When a neutral vacancy on the Mo sublattice in MoMg3N4 [#31] (Mo-rich regime) is calculated with r2SCAN meta-GGA, the change in total magnetization is 0.0 Bohr magnetons. We ran r²SCAN with HSE06 band edges on interstitial Bi in YBiP2O8 [#119] (remark: further charges may be stable) and found that its no. of unpaired electrons for defect charge +3 is 0.00, its no. of unpaired electrons for defect charge +2 is 1, its no. of unpaired electrons for defect charge +1 is 0.00, its no. of unpaired electrons for defect charge 0 is 1, its no. of unpaired electrons for defect charge -1 is 0.00 and its no. of unpaired electrons for defect charge -2 is 1. We ran r²SCAN+rVV10 with HSE06 band edges on substitutional Nb on the Te site in PtTeSe4 [#12] (at the chemical potential limit most favorable to the defect) and found that its formation energy at the VBM for charge state +1 is 0.65 eV, its formation energy at the VBM for charge state 0 is 1.06 eV and its formation energy at the VBM for charge state -1 is 1.20 eV. We ran PBE0 on substitutional Be on the Ga site adjacent to substitutional Be on the Ga site in beta-Ga2O3 (remark: the host may rearrange around Be_Ga–Be_Ga(+2); the host may rearrange around Be_Ga–Be_Ga(+1)) and found that its trap level Et − Ev (2+/1+) is 0.86 eV. When substitutional In on the Sn site adjacent to a vacancy on the O sublattice in α-SnO is calculated with HSE06 hybrid DFT (remark: shallow levels aren't counted), the highest stable q is 1 e and the minimum stable defect charge q is -1 e. We ran r2SCAN meta-GGA on the rutile-type RuO2(110) surface (top layer O, then Ru2O2) and found that its γ_surf is 1.25 J m⁻². We ran r2SCAN meta-GGA on the CsCl-type MgSc(111) surface (top layer a half layer of Mg, then Sc) and found that its vacuum work function is 3.21 eV. We ran r2SCAN meta-GGA on a configurationally random alloy of Gd0.75La1.25CuO4 [#139] and found that its cell volume per atom is 13.8 Å³/atom.